DFT results

Q: What does DFT (LDA) give for the (110) CuNi<sub>2</sub>W surface (P4/mmm) (slab thickness = 7.5 Å)?
A: The surface energy per unit area is 3.25 J/m^2.

Q: What does DFT-HSE06 give for the (111) surface of Se (Pm-3m) (9.7 Å film) (remark: doubtful: it includes the strain energy of another functional's geometry)?
A: The surface energy per unit area is 0.07 J/m^2.
Experimentally, Se (P3121) has a mean surface energy of 0.291 J/m² (sessile drop).

Q: What does HSE12s+SOC give for the (110) Al<sub>2</sub>CuPt<sub>3</sub> surface (P4/mmm) (slab thickness = 6.0 Å) (remark: doubtful: it includes the strain energy of another functional's geometry)?
A: The surface energy per unit area is 1.68 J/m^2.

Task: estimate the DFT-HSE06 result for the (111) BiCs<sub>2</sub>F<sub>6</sub> surface (Fm-3m) (slab thickness = 5.4 Å) (remark: doubtful: it includes the strain energy of another functional's geometry).
Answer: surface energy per unit area 0.05 J/m^2